{"compound": "Ga2Co4TaMg", "space_group": "P4/mmm", "system": "+2.25% uniaxial strain along [110], other dimensions held", "method": "r²SCAN", "magnetic moment [μB/atom]": 0.2}
{"compound": "Mn3PO7", "space_group": "R3m", "method": "r²SCAN", "magnetic moment [μB/atom]": 1.1}
{"compound": "Cr2Pd2AgAu3", "space_group": "Fmmm", "method": "BEEF-vdW", "magnetic moment [μB/atom]": 1.1}
{"compound": "MoTiV2S8", "space_group": "Pmm2", "method": "r2SCAN+D3(BJ)", "magnetic moment [μB/atom]": 0.1}
{"compound": "Co6FeHf2", "space_group": "C2/m", "system": "+3% biaxial strain in the (010) plane, other dimensions held", "method": "r²SCAN", "magnetic moment [μB/atom]": 1.2}
{"compound": "Co", "space_group": "P4132", "system": "-3.6% biaxial strain in the (001) plane", "method": "r²SCAN", "magnetic moment [μB/atom]": 1.8, "experiment": "unstrained Co (close-packed): saturation moment per atom 1.7 μB"}
{"compound": "V2TaZrO6", "space_group": "R3", "method": "r²SCAN", "magnetic moment [μB/atom]": 0.5}
{"compound": "InMn5", "space_group": "Cmmm", "system": "+2% uniaxial strain along [010]", "method": "r²SCAN", "remark": "doubtful: it relaxed to a cell whose proportions differ from the given one's by over 8%", "magnetic moment [μB/atom]": 3.1}
{"compound": "Mn2Fe5Pd3", "space_group": "P2/m", "method": "PBEsol+SOC", "remark": "doubtful", "magnetic moment [μB/atom]": 0.9}
{"compound": "CsNiBr3", "space_group": "P63/mmc", "method": "WC", "magnetic moment [μB/atom]": 0.4}
{"compound": "BiMn2Na3O6", "space_group": "C2/m", "method": "r2SCAN-L", "magnetic moment [μB/atom]": 0.0}
{"compound": "GdCdAsO", "space_group": "P4/nmm", "system": "-1.6% biaxial strain in the (001) plane", "method": "r²SCAN", "magnetic moment [μB/atom]": 1.8}
{"compound": "Co3MnHf2", "space_group": "R-3m", "system": "-0.5% biaxial strain in the (0001) plane", "method": "OFR2", "magnetic moment [μB/atom]": 0.6}
{"compound": "TaFePb2O6", "space_group": "Pmm2", "method": "HSE12s", "remark": "not the ground state", "magnetic moment [μB/atom]": 0.5}
{"compound": "FePd7", "space_group": "Fm-3m", "system": "+2.25% biaxial strain in the (110) plane, other dimensions held", "method": "PBEsol", "magnetic moment [μB/atom]": 0.7}
{"compound": "SnAlMn", "space_group": "P4/nmm", "system": "spins parallel", "method": "GAM", "magnetic moment [μB/atom]": 1.0}
{"compound": "FeBaS2O8", "space_group": "P-3m1", "system": "-0.75% uniaxial strain along [0001]", "method": "HSE06", "magnetic moment [μB/atom]": 0.3}
{"compound": "FeCrB2", "space_group": "Cmcm", "method": "PBEsol", "magnetic moment [μB/atom]": 0.4}
{"compound": "VOBr2", "space_group": "Immm", "system": "spins ferromagnetic", "method": "LDA", "magnetic moment [μB/atom]": 0.2}
{"compound": "Li2ErLaSi2", "space_group": "P-3m1", "system": "on the lattice of LaErCu2Si2", "method": "r²SCAN", "magnetic moment [μB/atom]": 0.5}
{"compound": "InSnCrCl6", "space_group": "P3", "system": "+4.5% shear strain between [1-100] and [11-20]", "method": "HSE06", "magnetic moment [μB/atom]": 0.3}
{"compound": "Ce2NOCl", "space_group": "P21/m", "method": "PBEsol", "magnetic moment [μB/atom]": 0.4}
{"compound": "RhIrMn3S8", "space_group": "Cm", "system": "at 4 GPa", "method": "PBEsol", "magnetic moment [μB/atom]": 0.8}
{"compound": "Ni3CoSe4", "space_group": "P-43m", "method": "PBEsol+SOC", "magnetic moment [μB/atom]": 0.2}
{"compound": "Mn2Ge", "space_group": "P-62m", "method": "AM05+SOC", "magnetic moment [μB/atom]": 1.9}
{"compound": "Zn3MnTe4", "space_group": "R3m", "system": "spins parallel", "method": "HSE06", "magnetic moment [μB/atom]": 0.6}
{"compound": "ReHfSe3Te", "space_group": "P3m1", "method": "vdW-DF2", "magnetic moment [μB/atom]": 0.2}
{"compound": "CeGa", "space_group": "Pm-3m", "method": "LDA", "magnetic moment [μB/atom]": 0.3}
{"compound": "Nb2CoLaO7Br", "space_group": "P4/mmm", "method": "HSE06", "magnetic moment [μB/atom]": 0.2}
{"compound": "Pt9FeW2", "space_group": "P4/mmm", "method": "LDA", "magnetic moment [μB/atom]": 0.2}
{"compound": "Pt3V", "space_group": "Pm-3m", "system": "+3% biaxial strain in the (001) plane, other dimensions held", "method": "LDA (VWN)", "magnetic moment [μB/atom]": 0.3, "experiment": "unstrained Pt3V (Cu3Au type, Pm-3m): saturation moment per atom 0.0253 μB (atomically ordered)"}
{"compound": "FeCuS2", "space_group": "P-4m2", "system": "on the lattice of CuAlS2", "method": "HSE06", "magnetic moment [μB/atom]": 1.2}